formula  symmetry  case  method  remark  result
PtFe3  -  (100)-oriented film, thickness ~7 Å, Mo replacing the outermost Fe atoms  DFT (r2SCAN)  doubtful  density of electronic states g(E) within roughly 0.2 eV on either side of the Fermi level 0.767 states/eV per atom; spin polarization P close to the Fermi level -36.54 %; largest atomic spin magnetic moment 3.099 μB
Ta5B2P  Fmmm  Co_Ta (4-fold site), 1 of 20 replaced  PET-OMat-S (machine-learned potential)  -  energy of substitution 0.25 eV
Pd3Zr  I4/mmm  Va_Pd^{×} (site 2 of 2), 32-atom supercell  DFT (PBEsol)  -  density of electronic states g(E) within roughly 0.4 eV on either side of the Fermi level 0.486 states/eV per atom
ScY2N3  Cmc21  -  hybrid DFT (HSE06)  -  calculated largest energy gap near the Fermi level 1.908 eV; calculated E_gap (HOMO-LUMO) 1.908 eV
CdSnSe2  P4/mmm  -  rev-vdW-DF2  -  density of electronic states g(E) within roughly 0.4 eV on either side of the Fermi level 0.192 states/eV per atom
SrCuAs  P63/mmc  -  hybrid DFT (HSE06)  -  calculated largest energy gap near the Fermi level 0.538 eV; calculated E_gap (HOMO-LUMO) 0.538 eV
Cu2Ag  P-3m1  Cd_Ag, 1 of 9 replaced  SG4  -  density of electronic states g(E) within roughly 0.4 eV on either side of the Fermi level 0.309 states/eV per atom
VOBr2  Immm  2D sheet, thickness 1 layer  HSE06+D3(BJ)  doubtful: this k-mesh is coarse for a metal  EA 6.14 eV
Sn2Zn3MgSO7  P1  distant dopant pair  PBEsol+D3(BJ)  doubtful: the cells may differ in a second way, such as a distortion that only some of them made, so their differences needn't come from the stated change  calculated largest energy gap near the Fermi level 0.912 eV; calculated E_gap (HOMO-LUMO) 0.912 eV
In2GaBAs4  Pmm2  neutral O interstitial, 32-atom cell, from the pure elements  r2SCAN+D3(BJ)  -  formation energy E_f -2.49 eV
ordered ReS1.5Se0.5  P-1  2D sheet, number of layers: 2  N12-SX  -  calculated VBM–CBM gap 1.76 eV
Ga2SbS4  I4/m  -  DFT (PBEsol)  -  enthalpy of formation -0.44 eV atom⁻¹
IrAsTe  Pmn21  (100) facet, 5.9-Å-thick slab  DFT (PBEsol)  -  surface energy γ 1.48 J m⁻²
PdCo6  I4/mmm  -  MEAM (force field)  -  Hill-averaged shear modulus GH 99.14 GPa; Hill-averaged Young's modulus 257.3 GPa; elastic stiffness c11 353.9 GPa; elastic stiffness c12 127.0 GPa; elastic stiffness c13 160.9 GPa; elastic stiffness c33 305.4 GPa
Al6Fe  Cmcm  Si_Al (site 1 of 3), 1 of 24 replaced  PET-OMat-S (machine-learned potential)  -  energy of substitution 0.32 eV
IrO2  Pa-3  P substituting for O, 1 in 16  DFT (r2SCAN)  -  a-axis length 4.966 Å; mean dopant-site bond length (CN = 3) 2.047 Å; relative variation of the volume per atom 3.745 %
BaCu2Si  Pmmn  neutral Si interstitial, 32-atom cell  r2SCAN+D3(BJ)+SOC  -  density of electronic states g(E) within roughly 0.4 eV on either side of the Fermi level 0.418 states/eV per atom
Pt6TiMg  P4/mmm  -  WC  -  density of electronic states g(E) within roughly 0.4 eV on either side of the Fermi level 0.591 states/eV per atom
Zn6NiFe3V2  I4mm  -  SevenNet-l3i5 (machine-learned potential)  -  bulk modulus B0 147 GPa
Cr4GeC2As  P-6m2  -  DFT (PBEsol)  -  enthalpy of formation -0.16 eV atom⁻¹
Sn4Ge4SSe7  Pm  Br substituting for Se (site 5 of 5), 1 in 14  rVV10  -  energy of substitution 0.15 eV
ZnAg2SiO4  Pc  Au_Zn, 1 of 4 replaced  DFT (PBEsol)  doubtful: the moment doesn't fit the electron count, so bands are partly filled on this k-mesh  total spin magnetic moment of the cell 0.801 μB; largest atomic spin magnetic moment 0.156 μB
Nb5TaP6  C2  H_i^{×}, pure-element reservoirs, 36-atom supercell  PET-OMAD-S (machine-learned potential)  -  formation energy E_f -0.12 eV
Cu2MoTi3  P4/mmm  (110) facet, 8.9-Å-thick slab  hybrid DFT (HSE06)  doubtful: it includes the strain energy of another functional's geometry  surface energy γ 2.08 J m⁻²
In2Ti2N  R-3m  -  PET-OMAD-S (machine-learned potential)  -  elastic stiffness c44 74.32 GPa; isotropic Poisson ratio (VRH) 0.235; longitudinal acoustic velocity (polycrystalline average) 5.433 km s⁻¹; S-wave velocity of the polycrystalline material 3.197 km s⁻¹; Debye temperature (elastic) 418.3 K
Co3IrRu3  P3m1  Ni_Co (site 1 of 6), 16.7% Ni substitution  DFT (PBEsol)  -  density of electronic states g(E) within roughly 0.4 eV on either side of the Fermi level 1.078 states/eV per atom; spin polarization P close to the Fermi level -8.57 %; total spin magnetic moment of the cell 7.487 μB; largest atomic spin magnetic moment 1.728 μB
Ta5Nb3C2N2  P3m1  Sb substituting for Nb (site 1 of 3), 1 in 12  DFT (r2SCAN)  -  energy of substitution 4.46 eV
AuTi2  I4/mmm  (001) facet, 11.1-Å-thick slab  HSE03  -  density of electronic states g(E) within roughly 0.2 eV on either side of the Fermi level 1.365 states/eV per atom
Zn2RuTi3  -  (101)-oriented film, around 9 Å thick, {310} surface in the parent cubic setting  DFT (r2SCAN)  -  density of electronic states g(E) within roughly 0.2 eV on either side of the Fermi level 0.800 states/eV per atom
MnAg2F6  C2/m  Hg_Ag, 1 of 6 replaced  DFT (r2SCAN)  -  total spin magnetic moment of the cell 10 μB; largest atomic spin magnetic moment 3.418 μB
LiBaP  P63/mmc  (11-20) surface, 11.2 Å film  MACE-MPA-0 (machine-learned potential)  -  surface energy γ 0.73 J m⁻²
InHf4C2Sb  -  (11-20)-oriented film, ~8 Å thick, indexed on the ordered crystal's axes, outermost Sb replaced by As  DFT (PBEsol)  -  density of electronic states g(E) within roughly 0.2 eV on either side of the Fermi level 0.528 states/eV per atom